Calculated properties

SnGeO4 in Cmmm
functional: B1WC
computed band gap: 2.6 eV

Al3P2As in P3m1
functional: N12-SX
computed band gap: 2.1 eV